Calculated properties

| Formula | Space group | System | Theory | Remark | Result |
|---|---|---|---|---|---|
| BaCdSbF | No. 129 | - | PBEsol | doubtful: the gap is so narrow that the bands may be inverted | hole mass (harmonic mean over directions) 0.304 m_e |
| CsRbPdBr5Cl | No. 44 | - | rSCAN | doubtful | hole mass (harmonic mean over directions) 1.193 m_e |
| CaBaHfZrO6 | No. 6 | +3% uniaxial strain along [100], other dimensions held | PBEsol | doubtful | hole mass (harmonic mean over directions) 1.995 m_e |
| Zn2SnGeO6 | No. 146 | +1.5% biaxial strain in the (0001) plane | r2SCAN | - | hole mass (harmonic mean over directions) 2.826 m_e; energy relative to the unstrained cell 6.017 meV/atom; mean in-plane stress, positive in tension 6.081 GPa |
| h-boron nitride | No. 194 | -2% biaxial strain in the (0001) plane | LDA | doubtful | hole mass (harmonic mean over directions) 1.057 m_e |
| B2NP | Pmm2 | at 1.5 GPa | GFN1-xTB (tight binding) | doubtful | hole mass (harmonic mean over directions) 0.500 m_e |
| Ga2AlN3 | No. 156 | -3% uniaxial strain along [11-20], other dimensions held | PBEsol | - | hole mass (harmonic mean over directions) 0.608 m_e; energy relative to the unstrained cell 11.79 meV/atom; uniaxial stress, positive in tension -11.44 GPa |
| PbZnS2 | P3m1 | - | LDA | - | hole mass (harmonic mean over directions) 0.496 m_e |
| Sr2PbTiO6 | No. 123 | - | SCAN | - | hole mass (harmonic mean over directions) 0.522 m_e |
| ordered OsGe0.25Si0.75 | No. 146 | +3% biaxial strain in the (11-20) plane | PBE | doubtful: the gap is so narrow that the bands may be inverted | hole mass (harmonic mean over directions) 0.764 m_e |
| monoclinic potassium hexabromostannate | - | -1.5% biaxial strain in the (001) plane | PBEsol | doubtful | hole mass (harmonic mean over directions) 2.829 m_e |
| Pb6OTe5 | No. 12 | - | r2SCAN | - | hole mass (harmonic mean over directions) 0.203 m_e |
| palladium thiophosphate | No. 164 | -1.5% biaxial strain in the (0001) plane | r2SCAN | - | hole mass (harmonic mean over directions) 1.147 m_e |
| TaSbO5 | No. 10 | -2.4% biaxial strain in the (001) plane | PBEsol | - | hole mass (harmonic mean over directions) 1.565 m_e; energy relative to the unstrained cell 21.48 meV/atom; mean in-plane stress, positive in tension -11.42 GPa |
| Cd10SSe9 | Cm | +1.5% shear strain between [010] and [100] | r2SCAN | - | hole mass (harmonic mean over directions) 0.270 m_e |
| Sb2WO6 | No. 41 | - | AM05 | - | hole mass (harmonic mean over directions) 1.905 m_e |
| NaAuBr2 | No. 166 | on the lattice of AgAuBr2 | PBEsol | doubtful | hole mass (harmonic mean over directions) 0.984 m_e |
| gamma-triphosphorus pentanitride | No. 44 | -2.4% biaxial strain in the (001) plane | LDA | doubtful | hole mass (harmonic mean over directions) 0.977 m_e |
| Al2AsSb | Pmn21 | - | PBEsol | - | hole mass (harmonic mean over directions) 0.331 m_e |
| Zr2HfO6 | No. 164 | - | r2SCAN | - | hole mass (harmonic mean over directions) 0.713 m_e |
| Cs2CuSbF6 | P4/mmm | - | LDA+U | - | hole mass (harmonic mean over directions) 1.553 m_e |
| HfTiSnSiO8 | No. 119 | at 16 GPa | r2SCAN | - | hole mass (harmonic mean over directions) 1.403 m_e |
| MgCd3S4 | Amm2 | - | PBEsol | - | hole mass (harmonic mean over directions) 0.383 m_e |
| zinc silicon nitride | No. 14 | -1% biaxial strain in the (001) plane | LDA | doubtful | hole mass (harmonic mean over directions) 1.720 m_e |
| Zr2As3PS12 | Pm | +2.25% shear strain between [001] and [010] | LDA | doubtful | hole mass (harmonic mean over directions) 0.825 m_e |
| ScNiP | No. 216 | - | WC | - | hole mass (harmonic mean over directions) 0.325 m_e |
| ordered W0.75Mo0.25Se2 | No. 44 | +1% biaxial strain in the (001) plane | GFN1-xTB (tight binding) | - | hole mass (harmonic mean over directions) 1.167 m_e |
| Sr6GaAs5 | No. 193 | - | optB88-vdW | - | hole mass (harmonic mean over directions) 0.877 m_e |
| Ge4SSe2Te | No. 8 | - | r2SCAN | - | hole mass (harmonic mean over directions) 0.966 m_e |
| LaLuSe3 | No. 11 | - | r2SCAN | - | hole mass (harmonic mean over directions) 0.680 m_e |
| ScInS2Te | No. 44 | - | PBE | doubtful | hole mass (harmonic mean over directions) 3.232 m_e |
| yttrium oxide | No. 167 | -1.5% biaxial strain in the (0001) plane | PBEsol | doubtful | hole mass (harmonic mean over directions) 1.644 m_e |